Simulation summary

When VMo2TaS8 (P-6m2) is calculated with r2SCAN+D3(BJ), the D(E) averaged from about 0.4 eV below to about 0.4 eV above EF is 0.217 states/eV per atom, the spin polarization P close to the Fermi level is -24.12 % and the largest atomic spin magnetic moment is 1.098 Bohr magnetons.
When phosphorus incorporated on the selenium sublattice (P_Se) (site 4 of 6) in ZrSn4S4Se6 (P3m1) (1 out of 18) is calculated with r2SCAN+D3(BJ) (remark: doubtful: the moment doesn't fit the electron count, so bands are partly filled on this k-mesh), the calculated largest energy gap near the Fermi level is 0.478 eV and the calculated energy separation between the highest filled and lowest empty states is 0.000 eV.
We ran r2SCAN+D3(BJ)-ATM on the (110) surface of CdHgTe2 (I-42d) (6.9 Å film) and found that its electron affinity χ is 3.83 eV.
We ran LDA (VWN) on MgZrSb (I4/mmm) and found that its D(E) averaged from about 0.2 eV below to about 0.2 eV above EF is 0.464 states/eV per atom.
We ran EV93 on the (1 1 0) surface plane of Rh5Zn4Si (P4/mmm) (d_slab = 4.2 Å) (remark: doubtful) and found that its D(E) averaged from about 0.2 eV below to about 0.2 eV above EF is 1.042 states/eV per atom.
We ran HSE06+D3(BJ) on a two-dimensional (2D) nanosheet of Bi2PoSe2 (R3m) (2L) (remark: doubtful) and found that its electron affinity χ is 5.83 eV.
We ran r2SCAN on the (001) surface of CoAl12 (Im-3) (7.4 Å film) and found that its work function is 4.06 eV.
We ran HSE06 on Al substituting for Ge in Pd6Ge2As (P31m) (1 in 12) (remark: doubtful) and found that its D(E) averaged from about 0.4 eV below to about 0.4 eV above EF is 0.184 states/eV per atom.
We ran PBEsol on a neutral Ge interstitial in Ca2PdCu4Ge3 (P-4m2) (30-atom cell) and found that its D(E) averaged from about 0.4 eV below to about 0.4 eV above EF is 0.387 states/eV per atom.
When sulfur incorporated on the selenium sublattice (S_Se) (site 2 of 2) in MoSeTe (Imm2) (1 out of 8) is calculated with r2SCAN (remark: doubtful: it includes the strain energy of another functional's geometry), the substitution energy is -0.36 eV.
When the (1 0 1) surface plane of Hf4TiZn5 (P4/mmm) (d_slab = 6.3 Å) is calculated with BEEF-vdW, the work function is 4.31 eV.
We ran r2SCAN+rVV10 on the (110) surface of SnCoGe (F-43m) (14.5 Å film) and found that its surface energy is 1.26 J/m2.
When a (110)-oriented slab of V4WRu (approximately 8 Å thick, with Os on the outermost Ru sites) is calculated with PBEsol, the mean nearest-neighbour distance is 2.528 Å, the z_max − z_min of the atomic positions is 6.366 Å and the substituent–host nearest-neighbor distance in the film is 2.452 Å.
When a neutral Ti vacancy in Ti2PdSi2 (P4/mbm) (30-atom cell) is calculated with r2SCAN, the average outward movement of the atoms coordinating the defect site is -0.024 Å and the max. displacement of host atoms is 0.159 Å.
We ran BEEF-vdW on a neutral Ag vacancy in BaLa3Ag4 (P4/mmm) (32-atom cell) and found that its D(E) averaged from about 0.4 eV below to about 0.4 eV above EF is 1.162 states/eV per atom.
We ran DD-r2SCANH on silver incorporated on the iridium sublattice (Ag_Ir) in IrN2 (P2_1/c) (1 out of 16) and found that its calculated largest energy gap near the Fermi level is 0.218 eV and its calculated energy separation between the highest filled and lowest empty states is 0.218 eV.
We ran HSE06 on a neutral Al-on-Ga antisite in Li3AlGa2O6 (C2/m) (36-atom cell) and found that its calculated largest energy gap near the Fermi level is 6.526 eV and its calculated energy separation between the highest filled and lowest empty states is 6.526 eV.
We ran HSE06 on the (11-20) surface plane of Ta2AlC (R3m) (d_slab = 7.7 Å) and found that its D(E) averaged from about 0.2 eV below to about 0.2 eV above EF is 0.367 states/eV per atom.
We ran HISS on Co2NiRu5Ge2Si6 (P1) (remark: doubtful) and found that its calculated band gap is 0.55 eV.
When the (1 1 0) surface plane of MgSnN2 (I-42d) (d_slab = 5.1 Å) is calculated with HSE06, the IP is 5.49 eV.
When a neutral hafnium vacancy (V_Hf) (site 1 of 2) in BaHf4S8 (R-3m) (periodic cell with 26 atoms) is calculated with HSE06 (remark: doubtful), the D(E) averaged from about 0.4 eV below to about 0.4 eV above EF is 0.298 states/eV per atom.
When tin incorporated on the arsenic sublattice (Sn_As) (8-fold site) in YbCuAs2 (P4/nmm) (1 out of 16) is calculated with SOGGA, the D(E) averaged from about 0.4 eV below to about 0.4 eV above EF is 0.225 states/eV per atom.
We ran r2SCAN on zinc incorporated on the gallium sublattice (Zn_Ga) (site 1 of 4) in Ga4N2PAs (Pm) (1 out of 16) and found that its a is 5.964 Å, its length of lattice vector b is 3.512 Å, its unit-cell parameter c is 6.103 Å, its mean separation between the doped site and its nearest neighbour (NN) is 1.971 Å and its relative change in mean atomic volume is -0.970 %.
We ran r2SCAN on hafnium incorporated on the ruthenium sublattice (Hf_Ru) (site 1 of 2) in nine-layer rhombohedral BaRuO3 (1 out of 6) and found that its D(E) averaged from about 0.4 eV below to about 0.4 eV above EF is 0.556 states/eV per atom.